Formula; Symmetry; Case; Functional; Bulk modulus [GPa]; lab value
W2V2Si3Ge; Pm; -; PBEsol; 200; -
LaPdPb2Si; I4mm; -; PBEsol; 77; -
ScAgS2; P-421m; -; r2SCAN; 76; -
GaAl2NP2; Cm; -; PBEsol; 110; -
Zr2CO; R-3m; -; PBEsol; 216; -
RbSiH2; C2; -; MACE-MPA-0 (machine-learned potential); 12; -
Li7P; Fm-3m; -; PET-MAD-S 1.6 (machine-learned potential); 27; -
Ti2PtNiCu2Al2; P-4m2; -; PBEsol; 172; -
Ti3Mo3Ge2Si; P-62m; -; PBEsol; 188; -
AsNO; I212121; -; PET-OMAD-S (machine-learned potential); 39; -
Ba3Se2Te; P-3m1; -; PET-OMAD-S (machine-learned potential); 35; -
SrZnAl2O5; C2; -; SevenNet-0+D3(BJ) (machine-learned potential); 98; -
Sc2MoN4; Fddd; -; MACE-MPA-0+D3(BJ) (machine-learned potential); 142; -
CaZn2O3; P63mc; -; PET-MAD-S 1.6 (machine-learned potential); 113; -
TaPt; P4/mmm; -; r2SCAN; 268; -
ordered Hf0.5Ti0.5Mo3; Cmmm; -; PBEsol; 230; -
Mg2HgZnTeSe3; Pmm2; -; PBEsol; 49; -
LiCuGa2SeS3; Cm; -; PET-OMat-S (machine-learned potential); 57; -
TiV2Ga4; I4/mmm; -; PBEsol; 145; -
Zr2CoSi2; Immm; -; PBEsol; 172; -
CoBi2O6; P-31m; -; HSE06; 121; -
ScInY2N4; C2/m; -; PET-OMat-S (machine-learned potential); 166; -
ScRhGa5; P4/mmm; -; PET-OMat-S (machine-learned potential); 89; -
BaEu5Ca2Mg4; I4/mmm; -; PBEsol; 20; -
Pt2CoNiCu2Al4; Cm; -; PET-OMat-S (machine-learned potential); 142; -
Rb4Pd2AsP3; Pm; -; PBEsol; 23; -
ZrPdCuSn; F-43m; -; PET-MAD-S 1.6 (machine-learned potential); 133; -
Be2Cd2ZnTe5; R3m; -; PET-OMat-S+D3(BJ) (machine-learned potential); 48; -
aluminum orthoarsenate; I-4; using the AlPO4 cell parameters; MACE-MPA-0 (machine-learned potential); 24; unstrained AlAsO4 (trigonal, P3121): bulk modulus 36 GPa
Ti4AlN2S; P-6m2; -; HSE06; 180; -
Au2InSn3; P-4m2; -; HSE06; 72; -
Mo2W5; R-3m; -; EAM (force field); 294; -